{"formula": "Ba2ZrTiO6", "sg": "Fm-3m", "xc": "rSCAN", "remark": "doubtful: it includes the strain energy of another functional's geometry", "relative energy vs. the P4/mmm polymorph [meV atom⁻¹]": -12.06}